{"formula": "Bi₂Ir₂O₇ pyrochlore", "xc": "SCAN", "density of states within about 0.4 eV of the Fermi level [states/eV per atom]": 0.332}
{"formula": "CrPtPdNi", "sg": "P2/m", "case": "-1.6% biaxial strain in the (010) plane", "xc": "DFT-PBEsol", "density of states within about 0.4 eV of the Fermi level [states/eV per atom]": 1.207, "largest spin moment on one atom [μB]": 2.776, "energy relative to the unstrained cell [meV/atom]": 8.191, "mean in-plane stress, positive in tension [GPa]": -6.058}